Relaxed structures from a DFT study of Sn on Si's site at the Si core of the basal 90° Shockley partial in SiC (P63mc)

They can include metastable forms and reference structures, such as a clean host or a free molecule. Learned potentials proposed many of the starting structures, and made any amorphous part.

The defect in the dipole's cell (C448Si447Sn, charge +2), relaxed in r2SCAN:
896
Lattice="19.5304 -20.1947 -1.4829 17.7455 20.1947 1.5496 0 0 12.3107" pbc="T T T"
C 7.01 -2.977 -0.084
Si 5.331 -2.252 -0.102
C 19.101 -17.971 -0.026
Si 20.902 -17.346 -0.03
C 20.982 -15.453 -0.008
C 15.691 -15.423 -0.005
Si 17.467 -14.799 -0.002
Si 22.777 -14.83 -0.002
C 17.5 -12.908 0.016
C 22.814 -12.925 0.023
Si 15.74 -12.271 0.019
Si 21.042 -12.29 0.022
Si 26.389 -12.322 0.045
C 10.429 -10.41 0.026
C 15.736 -10.395 0.035
C 21.052 -10.394 0.039
Si 13.964 -9.774 0.036
Si 19.272 -9.763 0.041
Si 24.62 -9.757 0.047
C 8.648 -7.946 0.006
Si 10.42 -7.351 0.039
C 31.817 -5.324 0.034
Si 6.934 -4.848 -0.032
Si 28.185 -4.598 0.041
C 33.739 -2.816 0.003
C 28.18 -2.609 0.012
Si 31.98 -2.163 -0.003
C 26.399 -10.403 0.051
C 13.942 -7.898 0.052
C 19.25 -7.868 0.059
C 24.617 -7.837 0.061
C 29.976 -7.836 0.055
Si 15.697 -7.258 0.06
Si 21.021 -7.24 0.063
Si 26.4 -7.191 0.061
C 10.412 -5.504 0.062
C 15.645 -5.375 0.083
C 20.968 -5.349 0.082
C 26.387 -5.259 0.073
Si 12.139 -4.816 0.084
Si 17.392 -4.729 0.086
Si 22.736 -4.716 0.094
C 12.084 -2.932 0.131
C 17.279 -2.836 0.107
C 22.624 -2.829 0.123
Si 15.48 -2.219 0.12
Si 20.793 -2.198 0.109
Si 26.238 -2.089 0.122
C 15.255 -0.334 0.146
C 20.578 -0.309 0.129
Si 18.764 0.322 0.121
Si 10.319 -2.405 0.156
Si 13.425 0.278 0.195
Si 24.053 0.367 0.218
C 25.854 -0.228 0.268
C 9.896 -0.573 0.452
C 8.308 -0.557 1.101
C 4.434 -2.873 1.449
Si 7.889 -2.389 1.442
C 2.925 -0.318 1.417
C 29.645 -0.199 1.359
Si 4.757 0.292 1.367
C 4.935 2.183 1.431
Si 6.777 2.765 1.438
Si 18.248 -17.332 1.515
C 23.655 -15.474 1.533
C 18.328 -15.442 1.533
Si 14.837 -14.771 1.535
Si 20.112 -14.813 1.535
Si 7.767 -7.344 1.538
C 7.779 -5.49 1.521
C 31.002 -2.765 1.542
Si 2.711 -2.213 1.454
Si 34.673 -2.189 1.536
Si 29.218 -2.063 1.519
C 34.879 -0.293 1.509
Si 36.685 0.333 1.512
Si 31.431 0.387 1.463
C 31.594 2.275 1.519
Si 33.37 2.887 1.527
Si 28.171 3.037 1.545
C 6.819 4.674 1.494
Si 29.952 5.463 1.55
Si 10.432 10.427 1.545
C 15.799 12.309 1.531
C 21.099 12.288 1.534
Si 17.584 12.932 1.529
Si 22.871 12.893 1.535
Si 12.245 12.963 1.532
C 17.643 14.825 1.508
C 22.907 14.767 1.512
Si 14.104 15.478 1.509
Si 19.435 15.453 1.502
C 19.551 17.35 1.472
Si 17.809 17.995 1.475
C 14.857 -12.892 1.554
C 20.151 -12.915 1.556
C 25.488 -12.95 1.577
Si 13.094 -12.264 1.556
Si 18.385 -12.283 1.559
Si 23.712 -12.301 1.567
C 13.088 -10.402 1.571
C 18.388 -10.396 1.576
C 23.725 -10.395 1.582
Si 11.314 -9.8 1.568
Si 16.614 -9.764 1.578
Si 21.942 -9.762 1.582
Si 27.292 -9.758 1.592
C 11.302 -7.941 1.578
C 16.588 -7.876 1.596
C 21.929 -7.857 1.599
C 27.297 -7.825 1.597
Si 13.054 -7.294 1.593
Si 18.351 -7.246 1.601
Si 23.708 -7.224 1.604
Si 29.082 -7.185 1.59
C 13.019 -5.422 1.619
C 18.295 -5.358 1.621
C 23.669 -5.324 1.622
C 29.095 -5.244 1.58
Si 9.542 -4.913 1.602
Si 14.752 -4.751 1.627
Si 20.052 -4.722 1.624
Si 25.445 -4.66 1.622
Si 30.928 -4.671 1.569
C 19.934 -2.827 1.643
Si 18.122 -2.204 1.647
C 10.51 2.084 1.648
C 15.939 2.201 1.645
C 21.249 2.229 1.635
C 26.436 2.391 1.629
Si 12.303 2.768 1.645
Si 17.698 2.839 1.633
Si 22.979 2.885 1.633
C 12.237 4.671 1.602
C 17.615 4.726 1.606
C 22.921 4.766 1.603
C 28.18 4.877 1.55
Si 8.626 5.282 1.561
Si 14.02 5.33 1.6
Si 19.375 5.369 1.601
Si 24.659 5.444 1.592
C 8.636 7.215 1.554
C 13.993 7.238 1.577
C 19.339 7.261 1.58
C 24.643 7.308 1.576
C 29.955 7.326 1.565
Si 12.205 7.859 1.569
Si 17.557 7.882 1.576
Si 22.867 7.907 1.578
Si 28.182 7.932 1.568
C 12.208 9.774 1.551
C 17.55 9.772 1.556
C 22.857 9.774 1.562
Si 15.776 10.406 1.551
Si 21.087 10.403 1.555
Si 26.398 10.389 1.567
C 9.557 -3.085 1.667
C 14.652 -2.859 1.657
C 25.355 -2.753 1.65
Si 12.867 -2.259 1.679
Si 23.485 -2.173 1.657
C 17.917 -0.318 1.659
C 23.22 -0.289 1.715
Si 16.101 0.309 1.676
Si 21.413 0.337 1.669
C 12.577 -0.377 1.761
Si 10.704 0.186 1.891
Si 26.633 0.546 1.863
Si 7.491 0.207 2.748
Si 28.834 0.551 2.837
C 5.617 -0.359 2.877
Si 20.9 -17.347 3.049
Si 6.934 -4.848 3.045
C 7.01 -2.977 2.994
Si 5.332 -2.252 2.975
C 32.236 -0.267 3.012
Si 2.07 0.321 2.966
Si 34.037 0.349 3.042
C 7.684 2.104 2.968
C 2.237 2.212 2.987
Si 4.055 2.824 2.979
Si 5.93 5.328 3.034
C 20.287 14.81 3.046
Si 22.069 15.425 3.042
Si 16.78 15.463 3.044
C 16.894 17.362 3.021
C 19.097 -17.971 3.053
C 20.981 -15.453 3.071
C 15.687 -15.425 3.071
Si 17.465 -14.8 3.074
Si 22.776 -14.83 3.076
C 17.498 -12.909 3.094
C 22.813 -12.925 3.1
Si 15.738 -12.273 3.095
Si 21.042 -12.29 3.1
Si 26.389 -12.322 3.123
C 10.429 -10.412 3.104
C 15.736 -10.396 3.113
C 21.051 -10.395 3.117
C 26.4 -10.403 3.128
Si 13.964 -9.775 3.113
Si 19.272 -9.764 3.119
Si 24.62 -9.759 3.125
C 8.648 -7.947 3.083
C 13.941 -7.899 3.13
C 19.25 -7.867 3.137
C 24.618 -7.841 3.138
C 29.974 -7.832 3.129
Si 10.421 -7.351 3.116
Si 15.696 -7.258 3.138
Si 21.021 -7.24 3.14
Si 26.4 -7.192 3.139
C 10.412 -5.504 3.14
C 26.385 -5.265 3.15
C 31.813 -5.322 3.11
Si 28.179 -4.592 3.114
C 33.733 -2.814 3.079
C 28.168 -2.607 3.084
Si 31.971 -2.158 3.069
C 34.205 2.238 3.063
C 29.011 2.396 3.058
Si 9.544 2.69 3.139
Si 30.773 2.95 3.059
C 9.528 4.624 3.118
C 14.936 4.709 3.145
C 20.275 4.74 3.143
C 25.545 4.839 3.13
C 30.813 4.819 3.081
Si 11.32 5.293 3.132
Si 16.707 5.354 3.14
Si 22.025 5.391 3.137
Si 27.299 5.48 3.095
C 11.311 7.217 3.11
C 16.671 7.252 3.118
C 21.996 7.273 3.118
C 27.295 7.333 3.104
Si 9.531 7.858 3.094
Si 14.884 7.871 3.113
Si 20.217 7.889 3.115
Si 25.519 7.923 3.112
C 9.537 9.782 3.083
C 14.883 9.771 3.093
C 20.207 9.771 3.097
C 25.511 9.779 3.106
Si 13.106 10.41 3.087
Si 18.437 10.406 3.092
Si 23.737 10.396 3.098
C 13.128 12.324 3.072
C 18.457 12.301 3.071
C 23.739 12.265 3.079
Si 14.921 12.94 3.068
Si 20.233 12.922 3.069
C 14.976 14.838 3.051
C 15.645 -5.375 3.161
C 20.968 -5.347 3.159
Si 12.139 -4.816 3.162
Si 17.391 -4.73 3.164
Si 22.735 -4.709 3.162
C 12.084 -2.932 3.209
C 17.278 -2.837 3.185
C 22.618 -2.813 3.184
Si 10.32 -2.405 3.234
Si 15.479 -2.219 3.198
Si 20.786 -2.195 3.183
Si 26.226 -2.09 3.191
C 15.253 -0.334 3.224
C 20.566 -0.309 3.195
Si 18.759 0.322 3.194
Si 24.035 0.37 3.242
C 13.245 2.17 3.197
C 18.604 2.215 3.175
C 23.866 2.262 3.175
Si 15.017 2.818 3.179
Si 20.349 2.856 3.168
Si 25.562 2.983 3.156
C 25.832 -0.227 3.342
Si 13.425 0.279 3.273
C 9.896 -0.573 3.53
C 8.309 -0.557 4.178
C 29.609 -0.202 4.419
Si 4.758 0.292 4.445
C 4.435 -2.874 4.527
Si 7.889 -2.389 4.519
Si 2.712 -2.213 4.532
C 2.927 -0.318 4.494
Si 31.4 0.389 4.524
C 4.936 2.182 4.509
Si 6.778 2.765 4.516
C 17.997 19.891 4.534
Si 18.243 -17.332 4.594
C 23.655 -15.474 4.61
C 18.323 -15.443 4.611
Si 14.835 -14.772 4.611
Si 20.11 -14.814 4.613
C 14.856 -12.894 4.631
C 20.149 -12.916 4.635
Si 13.094 -12.266 4.632
Si 18.383 -12.284 4.636
Si 23.712 -12.302 4.645
C 13.088 -10.404 4.648
Si 11.315 -9.799 4.644
Si 7.767 -7.344 4.615
C 7.779 -5.491 4.599
Si 30.924 -4.671 4.643
C 30.992 -2.765 4.616
Si 34.664 -2.188 4.613
Si 29.206 -2.068 4.587
C 34.857 -0.292 4.593
Si 36.676 0.334 4.593
C 31.584 2.273 4.591
Si 33.363 2.885 4.599
Si 28.165 3.036 4.602
C 6.819 4.673 4.572
C 28.178 4.874 4.625
Si 8.627 5.282 4.638
Si 29.951 5.46 4.622
C 8.636 7.214 4.632
C 29.954 7.323 4.641
Si 12.204 7.859 4.647
Si 28.181 7.93 4.644
C 12.207 9.774 4.628
C 17.55 9.772 4.634
C 22.857 9.774 4.638
Si 10.431 10.429 4.621
Si 15.776 10.406 4.629
Si 21.087 10.403 4.632
Si 26.398 10.388 4.643
C 15.8 12.309 4.61
C 21.099 12.287 4.612
Si 17.584 12.932 4.607
Si 22.871 12.893 4.613
Si 12.244 12.966 4.608
C 17.643 14.826 4.587
C 22.907 14.767 4.59
Si 14.101 15.479 4.585
Si 19.435 15.453 4.581
C 19.551 17.351 4.551
Si 17.809 17.995 4.555
C 25.487 -12.95 4.654
C 18.388 -10.397 4.654
C 23.725 -10.395 4.66
Si 16.614 -9.765 4.656
Si 21.942 -9.762 4.66
Si 27.292 -9.758 4.67
C 11.303 -7.941 4.655
C 16.588 -7.876 4.674
C 21.928 -7.858 4.676
C 27.296 -7.826 4.675
Si 13.054 -7.294 4.671
Si 18.351 -7.246 4.679
Si 23.706 -7.226 4.678
Si 29.081 -7.186 4.665
C 13.02 -5.422 4.697
C 18.295 -5.358 4.699
C 23.666 -5.325 4.693
C 29.092 -5.245 4.654
Si 9.542 -4.914 4.68
Si 14.752 -4.751 4.705
Si 20.052 -4.722 4.701
Si 25.442 -4.666 4.695
C 9.557 -3.085 4.744
C 14.652 -2.859 4.736
C 19.933 -2.827 4.72
C 25.346 -2.76 4.722
Si 18.121 -2.204 4.725
Si 23.476 -2.175 4.72
C 17.914 -0.318 4.735
C 23.194 -0.291 4.737
Si 21.395 0.338 4.731
C 10.51 2.084 4.726
C 15.938 2.201 4.723
C 21.246 2.23 4.71
C 26.427 2.398 4.695
Si 12.303 2.768 4.723
Si 17.697 2.839 4.71
Si 22.975 2.889 4.7
C 12.237 4.67 4.68
C 17.614 4.727 4.683
C 22.92 4.768 4.679
Si 14.02 5.33 4.678
Si 19.374 5.37 4.678
Si 24.659 5.443 4.666
C 13.993 7.238 4.655
C 19.339 7.261 4.657
C 24.644 7.307 4.655
Si 17.556 7.882 4.653
Si 22.867 7.906 4.652
Si 12.867 -2.259 4.757
C 12.577 -0.377 4.839
Si 16.1 0.309 4.753
Si 26.603 0.556 4.894
Si 10.704 0.186 4.969
Si 7.492 0.207 5.825
Si 28.784 0.564 5.874
C 5.618 -0.359 5.955
Si 2.071 0.321 6.042
C 7.684 2.104 6.045
C 19.097 -17.971 6.128
Si 20.901 -17.346 6.125
C 20.981 -15.453 6.148
C 15.682 -15.425 6.15
Si 6.934 -4.849 6.123
C 7.01 -2.977 6.071
Si 5.332 -2.252 6.053
Si 31.952 -2.161 6.145
C 32.173 -0.263 6.101
Si 34.017 0.353 6.127
C 2.237 2.211 6.064
C 34.192 2.239 6.141
C 29.007 2.393 6.124
Si 4.055 2.824 6.056
Si 30.768 2.953 6.125
Si 5.93 5.328 6.112
C 13.127 12.326 6.149
C 18.457 12.302 6.149
Si 14.921 12.942 6.146
Si 20.234 12.922 6.147
C 14.974 14.841 6.128
C 20.288 14.81 6.124
Si 22.07 15.425 6.12
Si 16.778 15.465 6.122
C 16.888 17.364 6.099
Si 17.463 -14.8 6.153
Si 22.776 -14.83 6.153
C 17.497 -12.91 6.172
C 22.813 -12.925 6.178
Si 15.737 -12.274 6.174
Si 21.042 -12.29 6.177
Si 26.389 -12.322 6.2
C 10.43 -10.409 6.18
C 15.735 -10.397 6.191
C 21.052 -10.395 6.195
C 26.399 -10.403 6.205
Si 13.964 -9.775 6.191
Si 19.272 -9.764 6.196
Si 24.619 -9.758 6.203
C 8.648 -7.946 6.161
C 13.941 -7.899 6.208
C 19.25 -7.868 6.214
C 24.616 -7.839 6.216
C 29.975 -7.835 6.204
Si 10.421 -7.351 6.193
Si 15.696 -7.258 6.216
Si 21.02 -7.24 6.218
Si 26.398 -7.195 6.217
C 10.412 -5.504 6.217
C 15.645 -5.375 6.239
C 20.967 -5.348 6.236
C 26.382 -5.265 6.228
C 31.81 -5.318 6.186
Si 12.139 -4.816 6.24
Si 17.392 -4.729 6.242
Si 22.735 -4.716 6.233
Si 28.177 -4.605 6.188
C 33.721 -2.808 6.157
C 28.158 -2.618 6.158
C 23.863 2.264 6.25
Si 9.544 2.69 6.216
Si 20.35 2.857 6.244
Si 25.558 2.99 6.212
C 9.528 4.624 6.195
C 14.936 4.709 6.223
C 20.276 4.741 6.221
C 25.547 4.837 6.211
C 30.81 4.817 6.157
Si 11.32 5.293 6.21
Si 16.708 5.354 6.218
Si 22.022 5.405 6.208
Si 27.303 5.474 6.173
C 11.311 7.217 6.187
C 16.672 7.252 6.196
C 21.994 7.282 6.192
C 27.297 7.328 6.184
Si 9.531 7.858 6.171
Si 14.884 7.871 6.191
Si 20.215 7.893 6.192
Si 25.521 7.924 6.189
C 9.537 9.782 6.16
C 14.883 9.771 6.171
C 20.206 9.773 6.175
C 25.512 9.779 6.183
Si 13.106 10.411 6.165
Si 18.436 10.407 6.169
Si 23.737 10.394 6.175
C 23.739 12.264 6.157
C 12.084 -2.932 6.287
C 17.279 -2.836 6.264
C 22.621 -2.828 6.251
Si 10.32 -2.405 6.311
Si 15.48 -2.219 6.276
Si 20.788 -2.196 6.259
Si 26.221 -2.117 6.254
C 15.256 -0.334 6.304
C 20.561 -0.308 6.267
Si 18.756 0.323 6.27
Si 23.984 0.371 6.255
C 13.246 2.17 6.275
C 18.605 2.216 6.253
Si 15.018 2.818 6.258
C 25.786 -0.245 6.366
Si 13.426 0.279 6.351
C 9.896 -0.573 6.607
C 8.309 -0.557 7.256
C 29.388 -0.192 7.548
Si 4.758 0.292 7.522
C 4.435 -2.874 7.604
Si 7.889 -2.389 7.597
Si 2.712 -2.213 7.609
C 2.927 -0.318 7.571
Si 31.388 0.418 7.625
C 4.936 2.182 7.586
Si 6.778 2.765 7.594
C 6.819 4.674 7.649
C 19.55 17.351 7.628
Si 17.808 17.995 7.631
C 17.999 19.891 7.609
Si 18.246 -17.332 7.669
C 23.655 -15.474 7.688
C 18.325 -15.443 7.688
Si 14.835 -14.775 7.693
Si 20.111 -14.813 7.69
C 14.854 -12.896 7.71
C 20.15 -12.915 7.712
C 25.487 -12.95 7.732
Si 13.093 -12.265 7.712
Si 18.384 -12.283 7.714
Si 23.712 -12.301 7.722
C 13.088 -10.404 7.725
C 18.388 -10.396 7.732
C 23.725 -10.395 7.738
Si 11.314 -9.799 7.723
Si 16.614 -9.764 7.733
Si 21.943 -9.76 7.738
Si 27.292 -9.76 7.747
C 11.302 -7.941 7.733
Si 7.767 -7.344 7.693
Si 13.054 -7.294 7.748
Si 29.083 -7.194 7.74
C 7.779 -5.491 7.677
C 29.096 -5.259 7.726
Si 30.921 -4.671 7.72
C 30.977 -2.748 7.693
Si 34.665 -2.188 7.688
Si 29.173 -2.107 7.678
C 23.16 -0.349 7.713
C 34.865 -0.292 7.659
Si 36.68 0.333 7.664
C 31.564 2.285 7.674
Si 33.361 2.889 7.681
Si 28.187 3.018 7.677
C 22.916 4.796 7.746
C 28.181 4.856 7.708
Si 8.627 5.282 7.716
Si 24.663 5.453 7.745
Si 29.952 5.456 7.7
C 8.636 7.215 7.71
C 13.993 7.238 7.732
C 19.34 7.261 7.735
C 24.645 7.313 7.732
C 29.954 7.319 7.719
Si 12.204 7.859 7.724
Si 17.557 7.882 7.731
Si 22.866 7.907 7.73
Si 28.184 7.935 7.72
C 12.208 9.774 7.706
C 17.55 9.772 7.712
C 22.857 9.774 7.716
Si 10.431 10.427 7.697
Si 15.776 10.406 7.706
Si 21.087 10.403 7.71
Si 26.398 10.389 7.721
C 15.799 12.31 7.687
C 21.099 12.288 7.69
Si 17.584 12.933 7.684
Si 22.871 12.892 7.69
Si 12.243 12.966 7.685
C 17.642 14.826 7.664
C 22.908 14.767 7.667
Si 14.098 15.482 7.662
Si 19.435 15.453 7.658
C 16.589 -7.875 7.752
C 21.93 -7.854 7.754
C 27.297 -7.829 7.752
Si 18.352 -7.245 7.756
Si 23.708 -7.22 7.758
C 13.02 -5.422 7.774
C 18.297 -5.356 7.777
C 23.671 -5.313 7.774
Si 9.542 -4.914 7.758
Si 14.752 -4.751 7.783
Si 20.054 -4.72 7.78
Si 25.453 -4.663 7.779
C 9.557 -3.085 7.822
C 14.652 -2.859 7.813
C 19.94 -2.823 7.801
C 25.379 -2.738 7.819
Si 12.867 -2.259 7.835
Si 18.125 -2.203 7.804
Si 23.48 -2.2 7.787
C 17.924 -0.316 7.818
Si 16.104 0.309 7.833
Si 21.389 0.337 7.803
Si 26.484 0.571 7.823
C 10.51 2.084 7.803
C 15.94 2.202 7.801
C 21.256 2.231 7.788
C 26.444 2.375 7.766
Si 12.303 2.768 7.801
Si 17.699 2.839 7.789
Si 22.97 2.932 7.765
C 12.238 4.67 7.758
C 17.616 4.727 7.762
Si 14.02 5.33 7.756
Si 19.377 5.37 7.756
C 12.578 -0.377 7.917
Si 10.704 0.186 8.047
Si 7.492 0.207 8.903
C 5.617 -0.359 9.033
C 7.01 -2.977 9.149
Si 5.332 -2.252 9.131
Si 2.072 0.321 9.118
C 7.684 2.104 9.123
C 2.237 2.212 9.141
Si 4.055 2.824 9.134
C 19.099 -17.971 9.205
Si 20.902 -17.346 9.202
C 20.982 -15.453 9.225
C 15.688 -15.424 9.228
Si 17.466 -14.799 9.23
Si 22.777 -14.83 9.23
C 17.498 -12.908 9.249
C 8.648 -7.946 9.239
Si 6.934 -4.849 9.201
C 33.727 -2.81 9.232
Si 31.962 -2.162 9.223
C 32.206 -0.263 9.157
Si 34.034 0.352 9.19
Si 28.981 0.557 9.154
C 34.197 2.239 9.215
C 28.978 2.37 9.234
Si 30.776 2.952 9.229
C 30.802 4.812 9.241
Si 5.93 5.328 9.19
Si 9.531 7.858 9.249
C 9.538 9.782 9.237
C 14.883 9.771 9.248
Si 13.105 10.411 9.242
Si 18.437 10.407 9.247
C 13.127 12.326 9.226
C 18.457 12.302 9.226
C 23.739 12.264 9.235
Si 14.92 12.942 9.222
Si 20.234 12.922 9.224
C 14.973 14.842 9.204
C 20.288 14.81 9.201
Si 22.07 15.425 9.197
Si 16.778 15.465 9.199
C 16.888 17.364 9.175
C 22.814 -12.925 9.256
Si 15.738 -12.273 9.252
Si 21.042 -12.289 9.255
Si 26.389 -12.322 9.278
C 10.43 -10.408 9.26
C 15.736 -10.396 9.267
C 21.052 -10.393 9.273
C 26.399 -10.403 9.283
Si 13.964 -9.775 9.268
Si 19.273 -9.762 9.274
Si 24.619 -9.758 9.28
C 13.941 -7.898 9.285
C 19.252 -7.865 9.292
C 24.617 -7.837 9.294
C 29.974 -7.834 9.284
Si 10.421 -7.351 9.272
Si 15.697 -7.257 9.293
Si 21.023 -7.237 9.296
Si 26.401 -7.197 9.295
C 10.412 -5.504 9.295
C 15.646 -5.375 9.316
C 20.972 -5.342 9.315
C 26.393 -5.269 9.307
C 31.811 -5.319 9.261
Si 12.139 -4.816 9.317
Si 17.392 -4.729 9.32
Si 22.739 -4.704 9.319
Si 28.204 -4.636 9.276
C 17.28 -2.836 9.341
C 22.632 -2.802 9.344
C 28.224 -2.69 9.255
Si 20.796 -2.192 9.341
Si 26.364 -2.16 9.342
C 18.61 2.216 9.331
C 23.872 2.462 9.324
Si 9.544 2.69 9.294
Si 15.018 2.818 9.335
Si 20.357 2.856 9.325
Si 25.6 3.034 9.336
C 9.528 4.624 9.273
C 14.937 4.709 9.301
C 20.279 4.741 9.3
C 25.572 4.867 9.284
Si 11.32 5.293 9.287
Si 16.708 5.354 9.296
Si 22.025 5.402 9.294
Si 27.318 5.494 9.254
C 11.311 7.217 9.265
C 16.672 7.252 9.273
C 21.996 7.28 9.274
C 27.304 7.342 9.259
Si 14.884 7.871 9.268
Si 20.216 7.892 9.271
Si 25.523 7.927 9.267
C 20.207 9.773 9.252
C 25.513 9.781 9.261
Si 23.737 10.395 9.253
C 12.084 -2.932 9.364
Si 10.319 -2.406 9.389
Si 15.481 -2.219 9.354
C 15.256 -0.334 9.381
C 20.592 -0.303 9.359
Si 13.426 0.279 9.429
Si 18.769 0.325 9.354
Sn 24.159 0.393 9.392
C 13.246 2.17 9.352
C 26.447 -0.245 9.452
C 9.896 -0.573 9.685
C 8.308 -0.557 10.334
C 2.927 -0.318 10.648
C 29.649 -0.222 10.637
Si 4.758 0.292 10.6
Si 18.25 -17.331 10.748
C 4.434 -2.874 10.682
Si 7.889 -2.389 10.675
Si 2.712 -2.213 10.686
C 34.869 -0.292 10.733
Si 36.683 0.333 10.74
Si 31.452 0.39 10.715
C 4.936 2.183 10.664
Si 6.778 2.765 10.671
C 6.819 4.674 10.727
C 17.642 14.826 10.741
C 22.907 14.767 10.745
Si 14.1 15.481 10.74
Si 19.435 15.453 10.735
C 19.55 17.35 10.705
Si 17.809 17.995 10.707
C 18 19.891 10.683
C 23.655 -15.474 10.765
C 18.328 -15.442 10.765
Si 14.841 -14.767 10.772
Si 20.112 -14.813 10.768
C 14.859 -12.89 10.788
C 20.15 -12.915 10.789
C 25.488 -12.95 10.809
Si 13.096 -12.263 10.791
Si 18.385 -12.283 10.791
Si 23.713 -12.301 10.8
C 13.089 -10.402 10.804
C 18.388 -10.395 10.809
C 23.725 -10.394 10.815
Si 11.315 -9.798 10.802
Si 16.614 -9.764 10.811
Si 21.943 -9.76 10.815
Si 27.292 -9.759 10.826
C 11.303 -7.94 10.811
C 16.589 -7.875 10.829
C 21.931 -7.853 10.832
C 27.298 -7.828 10.832
Si 7.766 -7.344 10.771
Si 13.054 -7.294 10.826
Si 18.352 -7.245 10.834
Si 23.71 -7.219 10.836
Si 29.085 -7.195 10.827
C 7.779 -5.49 10.754
C 29.103 -5.261 10.82
Si 9.542 -4.914 10.835
Si 30.934 -4.681 10.805
C 31.011 -2.773 10.781
Si 34.669 -2.189 10.767
Si 29.232 -2.104 10.767
C 31.586 2.276 10.755
Si 33.37 2.888 10.761
Si 28.17 3.045 10.804
C 12.237 4.67 10.835
C 17.616 4.727 10.839
C 22.918 4.796 10.847
C 28.184 4.879 10.786
Si 8.627 5.282 10.794
Si 14.02 5.33 10.834
Si 19.377 5.37 10.835
Si 24.665 5.453 10.83
Si 29.954 5.464 10.789
C 8.636 7.215 10.787
C 13.993 7.238 10.81
C 19.34 7.261 10.813
C 24.646 7.313 10.809
C 29.956 7.325 10.799
Si 12.204 7.859 10.802
Si 17.557 7.882 10.809
Si 22.867 7.907 10.811
Si 28.184 7.936 10.802
C 12.208 9.774 10.783
C 17.55 9.772 10.789
C 22.857 9.774 10.795
Si 10.431 10.427 10.776
Si 15.776 10.406 10.784
Si 21.087 10.404 10.788
Si 26.398 10.39 10.8
C 15.799 12.31 10.764
C 21.099 12.288 10.767
Si 17.584 12.932 10.761
Si 22.871 12.893 10.768
Si 12.243 12.965 10.761
C 13.02 -5.422 10.852
C 18.297 -5.357 10.854
C 23.673 -5.311 10.853
Si 14.752 -4.751 10.86
Si 20.054 -4.72 10.858
Si 25.455 -4.656 10.851
C 9.557 -3.085 10.899
C 14.652 -2.859 10.89
C 19.94 -2.824 10.877
C 25.385 -2.728 10.867
Si 12.867 -2.259 10.912
Si 18.125 -2.204 10.881
Si 23.492 -2.206 10.906
C 17.924 -0.317 10.893
Si 16.105 0.309 10.909
Si 21.411 0.338 10.911
C 10.51 2.084 10.881
C 15.941 2.202 10.878
C 21.262 2.231 10.868
C 26.44 2.39 10.872
Si 12.303 2.768 10.878
Si 17.7 2.839 10.866
Si 22.976 2.93 10.886
C 12.577 -0.377 10.994
C 23.203 -0.355 11.059
Si 10.704 0.186 11.124
Si 26.744 0.576 11.181
Si 7.491 0.207 11.981
C 5.616 -0.359 12.111
Si 28.881 0.572 12.139
C 32.25 -0.27 12.249
Si 2.071 0.321 12.196
C 7.684 2.104 12.201
C 2.238 2.212 12.219
Si 4.055 2.824 12.211
Si 34.05 0.349 12.277
C 34.206 2.239 12.295
C 29.032 2.416 12.305
Si 30.787 2.964 12.306
C 30.82 4.827 12.318
Si 5.93 5.328 12.267
Si 27.3 5.482 12.335
C 11.311 7.217 12.342
C 27.296 7.335 12.337
Si 9.531 7.858 12.327
Si 14.884 7.871 12.346
Si 20.216 7.893 12.35
Si 25.52 7.926 12.347
C 9.538 9.782 12.316
C 14.883 9.771 12.326
C 20.206 9.773 12.33
C 25.512 9.781 12.339
Si 13.106 10.411 12.32
Si 18.436 10.407 12.325
Si 23.737 10.395 12.331
C 13.127 12.326 12.303
C 18.456 12.302 12.304
C 23.739 12.265 12.312
Si 14.921 12.941 12.3
Si 20.233 12.922 12.302
C 14.974 14.84 12.281
C 20.288 14.81 12.279
Si 22.069 15.425 12.275
Si 16.779 15.464 12.276
C 16.891 17.363 12.252
C 13.246 2.17 12.43
C 18.609 2.215 12.408
C 23.87 2.26 12.409
Si 9.544 2.69 12.372
Si 15.018 2.818 12.412
Si 20.354 2.856 12.405
Si 25.565 2.983 12.41
C 9.528 4.624 12.351
C 14.936 4.709 12.378
C 20.277 4.741 12.378
C 25.547 4.838 12.365
Si 11.32 5.293 12.365
Si 16.708 5.354 12.373
Si 22.023 5.404 12.38
C 16.672 7.252 12.351
C 21.994 7.282 12.355
C 18 19.891 13.762
